DFT results

## Sr2MgS3 (strontium magnesium sulfide) in P-3m1, No. 164, (10-10)-oriented surface, film thickness 10.5 Å
DFT-LDA results
electron affinity: 3.0 eV

## WMoSSe3 in Pm, sheet, 1 layer
DFT-LDA results
remark: doubtful
electron affinity: 4.3 eV

## GaTaO4 (gallium tantalum oxide) in Pna21, No. 33, (010)-oriented surface, film thickness 13.9 Å
r2SCAN meta-GGA results
electron affinity: 4.6 eV

## InSbSeTe2, neutral vacant Se site in a sheet, supercell size: 35 atoms
EV93 results
remark: doubtful
electron affinity: 4.0 eV

## MgPbSnS3 (magnesium lead tin sulfide) in P3m1, No. 156, (11-20)-oriented surface, film thickness 9.9 Å
r2SCAN meta-GGA results
electron affinity: 3.5 eV

## Cr3C2 (chromium carbide) in R-3c, No. 167, (0001)-oriented surface, film thickness 6.8 Å
HSE06 hybrid DFT results
electron affinity: 5.9 eV

## Sr2SeBr2, sheet
DFT-LDA results
electron affinity: 3.5 eV

## (11-20)-oriented TlSbTeO6 surface in P312, No. 149, film thickness 7.9 Å
EV93 results
electron affinity: 4.3 eV

## RbCuO2 in C2/c, (100) surface, 6.4 Å film
r2SCAN meta-GGA results
electron affinity: 1.5 eV

## CaAgF3 (calcium silver fluoride) in R3c, No. 161, (11-20)-oriented surface, film thickness 8.9 Å
DFT (PBEsol) results
electron affinity: 3.5 eV

## MgY2HfO6 in P21/c, (010) surface, 11.3 Å film
r2SCAN meta-GGA results
electron affinity: 2.3 eV

## Rb2LiVS4 (rubidium lithium vanadium sulfide) in Fddd, No. 70, (010)-oriented surface, film thickness 13.0 Å
HISS results
electron affinity: 3.3 eV

## (11-20)-oriented CdGa4Sb4S surface in R3m, No. 160, film thickness 8.6 Å
r2SCAN meta-GGA results
electron affinity: 3.9 eV

## TlCl (thallium chloride) in Fm-3m, No. 225, (001)-oriented surface, film thickness 12.7 Å
sX-LDA results
electron affinity: 2.7 eV

## (101)-oriented Tl2MnCl2Br4 surface in I4/mmm, No. 139, film thickness 5.7 Å
r2SCAN meta-GGA results
electron affinity: 5.9 eV

## BiGaO3 (bismuth gallium oxide) in Pnma, No. 62, (100)-oriented surface, film thickness 8.4 Å
PBEsol+D3(BJ) results
electron affinity: 3.4 eV